DFT results

Co (P6_3/mmc, No. 194), vacancy-trapped carbon, ferromagnetic, equilibrium vacancy concentration, CH4 and H2 at 1 bar each, assuming no compound formation by PBEsol on rescaled RPBE geometries (remark: not checked against measurements) => log10 of the carbon solubility (atoms per host atom) at 100 °C -39.2, log10 of the carbon solubility (atoms per host atom) at 400 °C -19.0, log10 of the carbon solubility (atoms per host atom) at 800 °C -9.4